B3LYP run on SrMg7Hg8O16 (C2/m, #12) finished: E_f = -1.61 eV atom⁻¹
r²SCAN+rVV10 run on Li4TiS4 (I-42m, #121) finished: E_f = -1.49 eV atom⁻¹